Calculated properties

clean GaP(110), reaction H2Se(g) → SeH* + H* (dissociative adsorption; SeH goes to the Ga atom and H to the P atom) at two bonded surface atoms (bare Ga and bare P), 1.25 nm² cell by r2SCAN+rVV10 (remark: charges from the smooth valence density) -> transition-state Bader charge of the reacting phosphorus atom -0.73 e, transition-state Bader charge of the reacting gallium atom 0.87 e, transition-state Bader charge of the reacting selenium atom -0.16 e, transition-state Bader charge of the reacting hydrogen atom 0.08 e